Within the study of adsorption in HSE06+D4 (starting from r2SCAN's structures), the (110) face of tetragonal Ta<sub>4</sub>GaB (No. 124) is found to have an adsorption energy of H by HSE06+D4 of -1.159 eV.